Task: estimate the r²SCAN+SOC result for a neutral native Ge interstitial (Ge_i) in ordered BaAg2Sn0.5Ge1.5 (space group P-4m2) (30-atom cell, from the pure elements) (remark: doubtful: it includes the strain energy of another functional's geometry).
Answer: formation energy 1.24 eV

Task: estimate the DFT-HSE06 result for the (010) Sr2ZrO4 surface (space group Pbam) (10.2 Å film).
Answer: surface energy 1.15 J/m²

Task: estimate the DFT-r2SCAN result for a neutral native Ti interstitial (Ti_i) in CuAlTiS4 (space group Imma) (28-atom cell, from the pure elements).
Answer: formation energy -0.63 eV

Q: What does DFT-r2SCAN give for Li4IrO5 (space group I4/m)?
A: The formation energy is -1.61 eV per atom.

Task: estimate the DFT-r2SCAN result for CsRb2TaS2Se2 (space group Fmm2).
Answer: bulk modulus 16 GPa

Task: estimate the rVV10 result for Co3NiO8 (space group R-3m).
Answer: formation energy -0.99 eV per atom

Q: What does DFT-r2SCAN give for the (111) NbMo surface (space group Fd-3m) (11.1 Å film)?
A: The mean distance to the nearest neighbour is 2.645 Å, the distance between the film's outermost nuclei is 9.538 Å and the shortest distance between two atoms is 2.456 Å.

Task: estimate the WC result for a substitutional Rh impurity at the Fe site (RhFe) in iron monoboride (space group Cmcm) (1 in 12).
Answer: density of states within about 0.4 eV of the Fermi level 0.770 states/eV per atom, spin polarisation near the Fermi level -51.59 %, net spin moment of the cell 12.05 μB and largest spin moment on one atom 1.354 μB

Q: What does SOGGA11 give for Fe substituting for Co (6-fold site) in Sc3Co2In4 (space group P-6) (1 in 6) (remark: doubtful: it includes the strain energy of another functional's geometry)?
A: The substitution energy is 0.43 eV.

Q: What does DFT (LDA) give for F substituting for O in Ba2YSnO6 (space group Fm-3m) (1 in 18) (remark: doubtful: it includes the strain energy of another functional's geometry)?
A: The substitution energy is -3.25 eV.

Q: What does PET-OMat-S (machine-learned potential) give for the (010) surface of Sc2Ge2Se5 (space group Cm) (10.9 Å film)?
A: The surface energy is 0.15 J/m².

Q: What does DFT-PBEsol give for Rh7Al3 (space group C2/m)?
A: The formation energy is -0.56 eV per atom.